Simulation summary

WMoS3Se (P3m1), -0.8% biaxial strain in the (0001) plane
functional: PBE+D3(BJ)
mean atomic volume: 17.7 Å3/atom

PtPb2 (P31m, No. 157)
functional: DFT-LDA
mean atomic volume: 24.2 Å3/atom

GeSi2N4 (R3m, No. 160)
functional: DFT-LDA
mean atomic volume: 8.7 Å3/atom

NbP (I41md, No. 109), uniaxial strain ε = -1.5% along [001]
functional: DFT (PBEsol)
mean atomic volume: 15.6 Å3/atom